gas-phase reaction As(CF3)3 → As(CF3)2 + CF3 by a collision-limit estimate on PBE0-D3(BJ) (remark: not checked against measurements) => log10 of an upper bound on the high-pressure rate constant in s⁻¹ at 200 °C -6.4, log10 of an upper bound on the high-pressure rate constant in s⁻¹ at 300 °C -1.8, log10 of an upper bound on the high-pressure rate constant in s⁻¹ at 400 °C 1.5
gas-phase EI fragmentation pathway PFCl₂ + e⁻ → PFCl + Cl⁺ + 2e⁻ by B2GP-PLYP-D3(BJ)//ωB97X-D3(BJ) (remark: not checked against measurements) => 0 K thermochemical limit for the reaction 16.26 eV
dissociation of CuH₂ into CuH and H in the gas phase by CCSD(T)//ωB97X-D3(BJ) (remark: not checked against measurements) => bond dissociation energy (BDE) at 0 K 1.21 eV
second transition state in the aqueous cleavage of the Si-H bond of SiH-H on an edge of a ten-atom cage cut from silicon and capped with H, as on a (100) face (a cluster model of silicon) by F⁻, 3 further explicit waters, etchant at 1 mol/L, associative path; at this point: Si-H breaks and H transfer by ωB97M-V/SMD//B3LYP-D4 => Wiberg bond index (WBI) for the Si-H bond to the departing group 0.17, central Si atomic charge (IAO) 0.70 e, IAO partial charge of the leaving hydrogen atom -0.24 e
O-precovered Ru(0001) (0.25 ML, hcp sites, 2×2), N atom (bonded to 3 C, and to Ru of the surface; one of 2 alike) of intact adsorbed 1,3-dimethylimidazol-2-ylidene, coverage 0.99 × 10¹⁴ cm⁻² by RPBE ΔSCF on r2SCAN+rVV10 geometries (remark: not checked against measurements; a bond of the surface opens) => core-level N 1s binding-energy shift (relative to N bonded to 3 C in gaseous IMe, after adding the adsorbate-free surface's work function) -0.19 eV
gaseous GeCl4(NHMe2), name: tetrachloro(dimethylamine)germanium by ωB97X-D3(BJ) => shortest distance from the central germanium atom to a ligand chlorine atom 2.159 angstrom, longest Ge–Cl distance from the central atom to a ligand 2.182 angstrom, interatomic distance d(Ge-N) 2.221 angstrom, smallest Cl–Ge–Cl bond angle 94 degrees, maximum Cl–Ge–Cl valence angle 122 degrees, smallest Cl–Ge–N bond angle 85 degrees
a-In–Ga–Zn–O with cation ratio In:Ga:Zn = 1:2:1, In atom (bonded to 5 O; to 6 O without the defect; 2.47 Å from the defect) at an O vacancy (charge +2; the missing O was bonded to 3 In; nearest metals In at 2.3 Å, In at 2.5 Å, In at 2.7 Å, Ga at 3.3 Å and Ga at 3.9 Å) by r2SCAN (remark: not checked against measurements; a learned potential made the glass; without the cell's charged background, about 0.2 eV higher per unit of positive charge; with the core hole its sign may differ) => In 1s binding energy shift without final-state effects, relative to the In average in the defect-free film 0.81 eV, initial-state In 1s core-level binding energy shift relative to the same atom in the defect-free structure 0.69 eV
the gas-phase reaction cyclo[C(CCH)CHCHCHCHCH] → cyclo[C(CCH)CHCHCCHCH] + H by a collision-limit estimate on r2SCAN-D4//PBE0-D3(BJ) with Lindemann falloff (remark: not checked against measurements) => log10(k_max / s⁻¹) at 300 °C in 100 Pa N₂, with k_max an upper bound on the rate constant -24.1
N occupying the oxygen site in amorphous 3:1:1 In-Ga-Zn oxide, where the host O had one 1.87 Å bond to Ga and three bonds to In of 2.18, 2.25 and 2.30 Å by HSE06 (remark: a learned potential made the glass; not checked against measurements, and a related check on crystals missed; a single hole may be bound too weakly; one site in one model) => effective correlation energy U -0.12 eV
amorphous SiO2 with 4.1 OH per nm², reaction O-H* + Ru(EtCp)(dmpd) → O-Ru(EtCp)* + Hdmpd (Ru(EtCp)(dmpd) = (2,4-dimethylpentadienyl)(ethylcyclopentadienyl)ruthenium) at a full inhibitor layer of acetic acid (bound by AcOH + OH* → C2H3O2* + H2O; 3.4 per nm²), 1.45 nm² cell, gas at 10 Pa by transition-state theory on optB88-vdW//r2SCAN+rVV10 (remark: not checked against measurements; crowded by its periodic images; from a constrained structure, not a true saddle; one patch of a glass that a learned potential made; the slab has a lower form; with estimated vibrations) => Arrhenius Ea of the reaction from the adsorbed state at 250 °C 1.62 eV, log10(k/s⁻¹) from the adsorbed state at 250 °C -2.2
Ir(CH3C(O)CHC(CH2)O)(acac)2 adsorbed on Si-terminated IrSi(011) (axes b < a < c), acac: acetylacetonate by optB88-vdW//rev-vdW-DF2 (remark: the same calculation in rev-vdW-DF2 missed its lab check) => energy of formation from Ir(s), CH₄(g), H₂O(g) and H₂(g) 13.59 eV
aqueous-phase hydrolysis of the Ge-Si linkage by water in the Ge(SiH₃)₂F-SiH₃ cluster representing SiGe, associative pathway in pure water, 3 extra explicit H2O by r2SCAN-D4/SMD//B3LYP-D4 (remark: this method missed its lab check; no saddle was found, so a constrained structure stands in for it) => Gibbs free energy of the first transition state (Ge-O bond formation) relative to the separated reactants at 25 °C 34.9 kJ/mol
O1 Zn1, Cu_Zn–Hᵢ pair, charge 0, atom: Zn with 4 O at 1.96 to 1.99 Å and 1 Cu at 2.67 Å, 2.7 Å from the defect by r2SCAN ΔSCF (remark: such values missed their lab check, which had only other elements) => ΔEB(Zn 2p) relative to the perfect crystal 0.00 eV, initial-state Zn 2p binding-energy shift with respect to the pristine crystal 0.09 eV, ΔEB(Zn 2p) due to final-state effects (vs. the pristine host) -0.09 eV
Si₀.₅Ge₀.₅(100)-(2×1):H surface (initially one H per dimer atom) with HCl added at a coverage of 3.3 nm⁻², recoil ejection of GeH2 from the surface, COM kick to GeH₂ along the outward normal, 2 Ge-Ge bonds to slab, group's Ge at depth 3.37 Å from topmost atom, A_cell = 1.22 nm², T = 0 K by r2SCAN molecular dynamics (remark: not checked against measurements) => kinetic energy left in the outward centre-of-mass motion of GeH₂ once free of the surface, estimated for a recoil of 5.147 eV 0.34 eV, kinetic energy left in the outward centre-of-mass motion of GeH₂ once free of the surface, estimated for a recoil of 5.499 eV 0.43 eV, kinetic energy left in the outward centre-of-mass motion of GeH₂ once free of the surface, estimated for a recoil of 6.267 eV 1.16 eV
Si2 Ti1 [Fddd], O bound to the Si vacancy, relative to the vacancy-free host, O adjacent to 1 Si and 2 Ti, H₂O as O source and H₂ as by-product, pure Si as reservoir for the removed Si by PBEsol on rescaled r2SCAN geometries (remark: not checked against measurements) => heat of solution without zero-point correction 2.49 eV, solution energy with zero-point vibrational energy (ZPVE) evaluated at the r2SCAN level 2.27 eV
aqueous Ti-O scission with HF as the etching species (Ti(OH)₃-OTi(OH)₃ cluster for TiO₂), pathway with the entering group first bound to the metal, at 1 M etchant with 3 more explicit waters by LC-ωPBE-D3(BJ)/SMD//B3LYP-D4 (remark: this method missed its lab check; the change with temperature is unreliable; the metal has fewer neighbors than in many solids, so may react far more easily than its film; the metal may hold too few waters; ωB97M-V's barriers on metals are below measured ones; forms with a further bridge, which can be much lower, were left out) => log10 of the per-bond transition state theory rate in s⁻¹ at 80 °C in 1 M etchant 6.7